{"formula": "tetragonal AuCs₂", "sg": "I4/mmm", "case": "(105) surface", "xc": "r²SCAN+rVV10", "work function [eV]": 1.89}
{"formula": "hexagonal SnRh", "sg": "P6/mmm", "case": "(202̄1) surface", "xc": "r2SCAN", "work function [eV]": 4.61}
{"formula": "trigonal Al₂Co₂Si", "sg": "P3̄m1", "case": "(011̄1) surface, non-spin-polarized", "xc": "r2SCAN", "work function [eV]": 4.58}
{"formula": "monoclinic Y₂BC", "sg": "C2/m", "case": "(201̄) surface", "xc": "r²SCAN+rVV10", "work function [eV]": 3.59}
{"formula": "cubic GaMnFe₂", "sg": "Fm3̄m", "case": "(311) surface", "xc": "r2SCAN", "work function [eV]": 3.93}
{"formula": "cubic TmH₂", "sg": "Fm3̄m", "case": "(331) surface", "xc": "r2SCAN", "work function [eV]": 2.05}
{"formula": "hexagonal Ru₃Sc₂Si", "sg": "P6₃/mmc", "case": "(101̄1) surface", "xc": "r2SCAN", "work function [eV]": 3.44}
{"formula": "cubic PtCaSi", "sg": "P2₁3", "case": "(201) surface", "xc": "r2SCAN", "work function [eV]": 3.91}
{"formula": "trigonal Re₆W₂B", "sg": "P3̄m1", "case": "(011̄4) surface", "xc": "r2SCAN", "work function [eV]": 5.04}
{"formula": "rhombohedral BiYSe₂", "sg": "R3̄m", "case": "(011̄2) surface", "xc": "r²SCAN+rVV10", "work function [eV]": 4.31}
{"formula": "D019 GaTi₃", "sg": "P6₃/mmc", "case": "(202̄1) surface", "xc": "r2SCAN", "work function [eV]": 4.10}
{"formula": "hexagonal PtNi₃", "sg": "P6₃/mmc", "case": "(101̄0) surface", "xc": "r2SCAN", "work function [eV]": 4.77}
{"formula": "monoclinic Ta₃SeS₈", "sg": "P2₁/m", "case": "(103) surface", "xc": "r²SCAN+rVV10", "work function [eV]": 5.24}
{"formula": "hexagonal LaSi₂", "sg": "P6/mmm", "case": "(101̄1) surface", "xc": "r2SCAN", "work function [eV]": 3.81}
{"formula": "Li2HfPt2Au", "sg": "P4/mmm", "case": "(111) surface", "xc": "r2SCAN", "work function [eV]": 3.80}
{"formula": "orthorhombic BiLaTe₅", "sg": "Cmcm", "case": "(010) surface", "xc": "r²SCAN+D4", "work function [eV]": 5.08}
{"formula": "orthorhombic ZnPt₄Si₃", "sg": "Pmn2₁", "case": "(210) surface", "xc": "PBEsol", "work function [eV]": 4.57}
{"formula": "tetragonal InAc₂Ge₂", "sg": "P4/mbm", "case": "(310) surface", "xc": "PBEsol", "work function [eV]": 3.21}
{"formula": "hexagonal Pd₅Li₆As", "sg": "P6̄2m", "case": "(101̄0) surface", "xc": "r2SCAN", "work function [eV]": 3.36}
{"formula": "tetragonal Zn₂Pt₄TiHf", "sg": "P4/mmm", "case": "(112) surface", "xc": "PBEsol", "work function [eV]": 4.55}
{"formula": "Cd5Bi2", "sg": "R-3m", "case": "(0001) surface", "xc": "r²SCAN+D4", "work function [eV]": 4.12}
{"formula": "tetragonal ZrLiSe₂", "sg": "I4₁/amd", "case": "(100) surface", "xc": "r2SCAN", "work function [eV]": 3.53}
{"formula": "tetragonal Ag₃Br", "sg": "I4/mmm", "case": "(001) surface", "xc": "r²SCAN+rVV10", "work function [eV]": 5.64}
{"formula": "monoclinic Zr₃HfMg₂N₆", "sg": "C2/m", "case": "(131) surface", "xc": "PBEsol", "work function [eV]": 2.48}